Compound	Space group	Method	Calculated maximum bandgap in the neighbourhood of the Fermi energy [eV]	Calculated energy of the lowest unoccupied state relative to the highest occupied state [eV]
As2 Ga4 N1 P1	I-42m, tetragonal	HSE06	1.037	1.037